Calculations on the gas-phase protolysis Pt(MeCp)(CH3)3 + HBr → Pt(MeCp)(CH3)2Br + CH4 with r2SCAN-D4//ωB97X-D3(BJ) (remark: the same calculation in ωB97M-V missed its lab check on activation energies) yield a TS enthalpy at 298 K relative to separated reactants (singlet pathway, step 1 of 2) of 70.9 kJ/mol.